DFT results

Within DFT (r2SCAN), orthorhombic potassium copper neptunium sulfide (KCuNpS3) in Cmcm is found to have a valence band effective density of states N_v at 300 K of 2e+20 per cm³, an E(VB) − E(VB−1) in the spin channel of the valence-band maximum of 0.01 eV and an absolute energy difference between the majority- and minority-spin VBMs of 0.26 eV. Within r²SCAN+rVV10, triclinic C8H8N2S in P-1 is found to have a hole effective mass m_h* at 21° to the [10−1] axis of 2.2 m_0, an effective mass of holes at 9° to the b-axis of 6.8 m_0 and a hole effective mass m_h* at 18° to the [1−11] axis of 15 m_0. tetragonal lanthanum titanium palladium antimonide (La2TiPd3Sb4) in P-4m2 was studied in DFT (r2SCAN), where its atomic volume equals 23.4 Å^3/atom. Within DFT (r2SCAN), Y2Rh3Si5 in Ibam is found to have an average QTAIM atomic volume of Y of 14.6 Å³, an average QTAIM atomic volume of Rh of 20.1 Å³ and an average QTAIM atomic volume of Si of 14.7 Å³. Within r²SCAN+rVV10, RbSb3Se5 in P21/c is found to have a m_e* (7° from [100]) of 0.32 m_0, an effective electron mass at 7° to the ab-plane normal of 0.60 m_0 and an electron effective mass along [010] of 1.7 m_0. Ba2ZnSbN in P21/m was studied in r²SCAN+rVV10, where its single-crystal elastic constant C46 equals -0.7 GPa. orthorhombic intermetallic SrPtZn2 in Pnma was studied in DFT (r2SCAN), where its L* value equals 76, its colour parameter a* equals 3, its CIELAB b* equals 6 and its CIE 1976 a,b chroma equals 7. Within DFT (r2SCAN), monoclinic HoB12H12 in C2/c (remark: 4f levels left out) is found to have a computed direct band gap of 1.13 eV.